With rev-vdW-DF2, we obtain for adsorbed H atom on the (0001) surface of Ru precovered with 1.9 CF3C(O)CHC(O)CF3 per nm² (1.59 nm² cell, hfac: hexafluoroacetylacetonate) a shortest bond from adsorbate H to surface Ru of 1.90 Å.